First-principles data

## CrMnSe4 (space group C2/m, No. 12)
rev-vdW-DF2 results
lattice constant a: 12.78 Å
lattice constant b: 3.505 Å
lattice constant c: 6.081 Å
density: 5.862 g/cm³
mean distance to the nearest neighbour: 2.470 Å
β of the conventional cell: 118.4 °

## Hf3NbO8 (space group P-4m2, No. 115), (001) biaxial strain, ε = -1.5%
DFT (r2SCAN) results
lattice constant a: 3.505 Å
lattice constant c: 10.36 Å
density: 9.874 g/cm³
mean distance to the nearest neighbour: 2.030 Å
shortest distance from Hf to its first shell of neighbours: 2.034 Å
longest distance from Hf to its first shell of neighbours: 2.035 Å

## CTe2 (space group P42/mnm), at 0.5 GPa
HSE06+D3 results
lattice constant a: 6.851 Å
lattice constant c: 4.632 Å
density: 4.082 g/cm³
mean distance to the nearest neighbour: 1.895 Å
shortest distance from Te to its first shell of neighbours: 1.895 Å
longest distance from Te to its first shell of neighbours: 1.895 Å

## C6H6N2O5 (space group P21/c), at 1 GPa
HSE06+D3 results
lattice constant a: 6.399 Å
lattice constant b: 8.047 Å
lattice constant c: 15.22 Å
density: 1.724 g/cm³
mean distance to the nearest neighbour: 1.134 Å
shortest distance from N to its first shell of neighbours: 1.044 Å